Simulation summary

We ran DFT-HSE06 on orthorhombic Zr₅In (Cmmm) and found that its computed E_g is 0.00 eV.

We ran AM05 on LaSc4 (I4/mmm) (+2.4% uniaxial strain along [001], other dimensions held) and found that its computed E_g is 0.00 eV.

When monoclinic Sr₂CaZr₃N₆ (C2/m) is calculated with HSE03, the computed E_g is 1.08 eV.

We ran LDA (VWN) on tetragonal Ca₂Sc₂O₅ (P4/mmm) and found that its computed E_g is 2.24 eV.

We ran HISS+SOC on BaZnCdO3 (Imm2) and found that its computed E_g is 3.04 eV.

When 1T-PtS2 (P-3m1) (at 4.5 GPa) is calculated with HSE06+D3(BJ), the computed E_g is 0.00 eV. In the lab, PtS2 (P-3m1) at ambient pressure shows a band gap of 0.95 eV (layer-type structure).

We ran TASK on rhombohedral KNa₂BiBr₆ (R3) (-0.8% biaxial strain in the (0001) plane) and found that its computed E_g is 4.90 eV.

We ran AM05 on Nb2MoRh (Fm-3m) and found that its computed E_g is 0.00 eV.